Simulation summary

r²SCAN predicts that Zn substituting for Ti at the (113) twin boundary in C54 TiSi2 (1.4 solute atoms per nm², with a the shortest axis and c the longest) has a d_min(Zn-Si) of 2.50 Å, a d_min(Zn-Ti) of 3.10 Å, a Bader charge on the zinc solute of 0.12 e and a dilation normal to the GB plane relative to the clean GB of 0.03 Å.
binary-encounter-Bethe (BEB) theory on G0W0 levels//ωB97X-D3(BJ) gives gaseous Hf(OEt)3 (name: triethoxohafnium) (remark: not checked against measurements) a peak total electron-impact ionisation cross-section of 28.6 Å² and an E(σ_max) for electron-impact ionization of 76 eV.
ωB97M-V/SMD//B3LYP-D4 with no outer waters predicts that the [Ce(C2H7O7P2)(H2O)7]3+ cation in aqueous media (tricapped trigonal prismatic, singlet, ligand bound by 2 phosphoryl O, protonated at alcohol O and phosphoryl O ×3; ligand, in any protonation state: 1-hydroxyethane-1,1-diphosphonate) has a Ce IAO atomic charge of 1.46 e, a ligand IAO charge, 1-hydroxyethane-1,1-diphosphonate of 0.00 e, an average IAO charge per water ligand of 0.22 e and a most positive IAO partial charge among the hydrogen atoms of 0.458 e.
r2SCAN on HSE06 geometries predicts that Tc_Ti in rutile TiO2 (charge +1, spin 1, about C2 symmetry, nucleus: Ti with 6 O at 1.93 to 1.99 Å, 3.58 Å from the atom with the most spin, mean of 2 alike) has a Voronoi spin population of the atom of 0.018 electrons.
r²SCAN gives a Zr_Ga-Zn_Ga pair in β-Ga2O3 (C2/m) (charge 0, on the Ga site with 6 O at 1.94 to 2.07 Å, atom: Zr with 6 O at 1.97 to 2.23 Å, part of the defect) a ground-state Bader charge of Zr of 2.67 e.
ωB97M-V/SMD//B3LYP-D4 gives TS2 for H3O⁺-promoted hydrolytic cleavage of the Al–P bond of AlCl2(H2O)–PH2, a cluster model of AlP, in water (3 further explicit waters, etchant at 1 mol/L, hydrolysis; at this point: Al-P breaks) (remark: the vibrations don't confirm a saddle) a bond order (Wiberg) of the Al–P linkage to the departing fragment of 0.19, an IAO partial charge of the central Al of 1.18 e and a net atomic charge of the leaving P from IAO population analysis of 0.11 e.
HSE predicts that a V_O-F_O pair in A-La2O3 (lowest-energy structure taken separately for each charge) (remark: the spin is unsure; the supercell may bias an open shell's anisotropy; not checked against measurements) has a lowest eigenvalue of the elastic dipole tensor in charge state -3, with the Fermi level at the VBM (positive for lattice expansion) of 6.5 eV, an intermediate principal double-force moment of the defect (elastic dipole, positive = expansive), charge -3, Fermi level at the top of the valence band of 16.5 eV and a highest elastic dipole principal value for the defect with charge -3, Fermi level at the top of the valence band (expansion positive) of 19.4 eV.
r2SCAN+rVV10 predicts that the etch step XeF2(g) → 2 F (each on 1 Ru) + Xe (near the surface, with no covalent bond to it) (XeF2 breaking its Xe-F bond) on bare RuO2(110) (1.18 nm² cell) (remark: r2SCAN+rVV10's magnetism here may be an artefact) has a zero-point vibrational energy correction to the reaction energy, separated reactants to product of 0.05 eV.
PBEsol ΔSCF on r2SCAN geometries predicts that Sb_Ga in monoclinic ZnGaInO4 (P2/m) (Ga and Zn ordered in rows, charge 0, atom: O with 1 Sb at 2.02 Å, 2 Zn at 2.02 Å and 1 Ga at 2.30 Å, 2.0 Å from the defect) (remark: such values missed their lab check) has an O 1s BE shift referenced to the same crystallographic site in the pristine host of 0.02 eV and an O 1s BE shift referenced to the mean over O sites in the pristine host of 0.12 eV.
PBEsol on r2SCAN geometries gives a recoiling N atom in Si2N2O (sinoite structure, axes c < b < a, bonded to 3 Si, 200-atom cell at 0 K, kicked about 3° off [100], 59° from pointing at a bonded neighbour, on a line that passes 1.1 Å from the O atom 2.5 Å ahead, one trajectory after a recoil of 18.8 eV) (remark: not checked against measurements) a stored energy E_stored of the displacement damage after structural relaxation of 9.60 eV.
r²SCAN predicts that hexagonal AlN (P63mc) with Sn substituting for 6.25% of the Al atoms (3.0×10²¹ cm⁻³) (periodic neutral impurities, r2SCAN lattice of the undoped host) (remark: not checked against measurements) has a mean stress-free linear lattice strain of 1.191 %, a Δc/c upon cell relaxation of 1.896 %, a strain ⊥ c expected on cell optimisation of 0.838 %, a dopant lattice expansion coefficient β = (Δa/a)/N of 3.96 Å^3 and a theoretical ΔEg from dopant-induced strain only of -0.271 eV.
HSE06 on r2SCAN geometries gives an In atom (bonded to 5 O at 2.11 to 2.26 Å) in amorphous oxide with a metal composition of In:Ga:Zn = 2:1:2 (pristine, quenched model 5) (remark: such values missed their lab check, which had only other elements; a learned potential made the glass) an indium-115 quadrupolar coupling C_Q of 261 MHz.
HSE06 on r2SCAN geometries gives an O atom (bonded to 2 In and 1 Zn; 2.97 Å from the defect) at an O vacancy (charge 0; the missing O was bonded to 2 Ga and 1 Zn; nearest metals Ga at 0.9 Å, Ga at 2.0 Å, Zn at 2.2 Å, Zn at 2.9 Å and Ga at 3.2 Å) in amorphous oxide with a metal composition of In:Ga:Zn = 2:3:1 (remark: such values missed their lab check; a learned potential made the glass; includes a lasting rearrangement of the glass) a ¹⁷O C_Q of 6.15 MHz.
HSE06 on r2SCAN geometries gives SiC (polytype 3C, space group F-43m, dopant Zn, C-site dopant occupancy 6.25%, concentration 3.0×10²¹ cm⁻³) (neutral dopants on a regular lattice, r2SCAN cell of the dopant-free crystal, SOC off) (remark: not checked against measurements; the valence band edge is ill-defined) a theoretical mean energy of the lowest minority-spin impurity band in the gap above the valence band edge of 1.99 eV, a theoretical bottom of the lowest in-gap impurity band (minority spin) above the VBM of 1.79 eV, a theoretical top of the lowest minority-spin impurity band in the gap above the valence band edge of 2.23 eV, an electron occupation of the lowest spin-down (minority) impurity band in the gap of 76 %, a Zn character of the lowest minority spin in-gap impurity band of 26 % and a lowest minority-spin in-gap IB weight on Zn's neighbors of 31 %.
r2SCAN ΔSCF gives an O atom (neighbours Ga at 1.81 Å (which has 4 O), Ga at 1.86 Å (4 O), Ga at 1.93 Å (5 O)) in amorphous In-Ga-O with In:Ga = 1:5 (pristine, quenched model 5) (remark: not checked against measurements; a learned potential made the glass) a ΔEB(O 1s) with respect to the pristine-film O average of 0.03 eV.
transition-state theory on RPBE with r2SCAN+rVV10's prefactor gives a single Ag adatom on Nb(100) (remark: the same calculation in r2SCAN+rVV10 missed its lab check on barriers) a rate constant k_hop(25 °C) per path, easiest direction of 450000 s⁻¹, a rate constant k_hop(100 °C) per path, easiest direction of 9.5e+06 s⁻¹, a rate constant k_hop(250 °C) per path, easiest direction of 3.1e+08 s⁻¹ and a rate constant k_hop(400 °C) per path, easiest direction of 2.1e+09 s⁻¹.
r²SCAN predicts that an additional H atom in a-W64B20N16 (single supercell, most stable site, W/W/B neighbours at 1.85/1.88/2.26 Å, ZPE-uncorrected) (remark: not checked against measurements; a learned potential made the glass) has a solution energy E_sol at the lowest-energy site (per atom, referenced to H2 gas) of -0.02 eV.
RPBE//r2SCAN+rVV10 predicts that the reaction HF(g) → HF(surface, split or whole) on α-quartz SiO2(10-10) with 7.6 vicinal silanols per nm², after adsorbing 0.8 HF per nm² (1.31 nm² slab cell) (remark: not checked against measurements) has an integral reaction energy at this coverage, averaged from zero coverage of -0.47 eV.
HSE predicts that substitutional indium (In_Hf) near the interface in an amorphous HfO2-on-InGaZn4O7 stack, both layers amorphous (interface 2, depth 2.0 Å into a-HfO2, 8 oxygen neighbors) (remark: one site in one model) has a M_tot (spin) for charge state 0 of 1 Bohr magnetons, a distance from the In atom to its nearest bonded neighbor, O, in the 0 charge state of 2.059 Å, an atomic charge of In in the intrinsic atomic orbital basis, charge state 0 of 1.12 e and a Hirshfeld spin population of the most spin-polarized atom, O, charge state 0 of 0.85 Bohr magnetons.
r2SCAN ΔSCF gives C on N's site next to Si on B's site in BN (F-43m) (charge 0, atom: C with 3 B at 1.55 Å and 1 Si at 1.69 Å, part of the defect) (remark: such values missed their lab check) a ΔEB(C 1s) relative to C_N (q = -1) of 1.11 eV, an initial-state component of the C 1s XPS chemical shift, referenced to carbon substituting for nitrogen in the -1 charge state of 1.16 eV and a final-state component of the C 1s CLS (vs. C_N with q = -1) of -0.05 eV.
r2SCAN+rVV10 predicts that the reaction Fe* + F* + HCl(g) → FeCl* + HF(g) at a top Fe atom (originally bonded to 5 F) on fivefold site of FeF3(01-12) (1.33 nm² slab cell) (remark: not checked against measurements; a state may be metastable) has an energy change on ligand uptake of -0.09 eV.
binary-encounter-Bethe (BEB) theory on G0W0 levels//ωB97X-D3(BJ) predicts that gaseous POCl3 (name: phosphoryl chloride) (remark: not checked against measurements) has an E(σ_max) for electron-impact ionization of 76 eV.
HSE06 on r2SCAN geometries gives a Zn atom (bonded to 4 O; 3.41 Å from the defect) at interstitial H (charge -1; as a hydroxyl; nearest metals Ga at 2.6 Å, Ga at 2.7 Å, In at 2.7 Å, In at 2.8 Å and In at 3.2 Å) in amorphous oxide with a metal composition of In:Ga:Zn = 3:1:1 (remark: such values missed their lab check; a learned potential made the glass; metals trap two of the electrons, and in HSE06 such forms are almost never as stable as charge +1) a QCC C_Q for Zn-67 of 39.5 MHz.
r2SCAN ΔSCF on r2SCAN+rVV10 geometries predicts that a Hf atom (in C6H18HfN3; bonded to 3 N, and to 3 O of the surface) of the adsorbed product of the step O-H* + Hf(NMe2)4 → O-Hf(NMe2)3* + HNMe2 on hydroxylated (001) surface of monoclinic ZrO2 with 7.5 bridging OH groups per nm² (coverage = 0.93/nm2) (remark: its lab check passed, but had no case like this; its calibration, in a metal, may not carry over; the product may have lower forms; less sure for a transition metal in a compound) has a Hf 4f7/2 core ionization energy (relative to the vacuum level of the surface with no adsorbate, calibrated using one experimental peak) of 20.42 eV.